Computed values

Compound & Symmetry & Functional & Volume per atom [Å³ per atom] \\
\hline
hexagonal GaNiPtSc & P6$_{3}$mc, hexagonal & r²SCAN & 15.7 \\
orthorhombic Pd$_{3}$Fr$_{2}$Te$_{4}$ & Fmmm, orthorhombic & PET-MAD-S 1.6 (machine-learned potential) & 35.8 \\
TiCoAl2 & R3m & MACE-MPA-0 (machine-learned potential) & 14.4 \\
orthorhombic Pt$_{8}$Sr$_{3}$BaGe$_{2}$Sb$_{6}$ & Fmm2, orthorhombic & PBEsol & 22.2 \\